First-principles data

According to r2SCAN+D3(BJ), C14H12N2Se4 in P-1 has a volume of 10.9 Å³/atom.